Computed values

When Li2ThGeS4 (P2/m) is calculated with HSE06, the formation energy per atom is -1.4 eV per atom.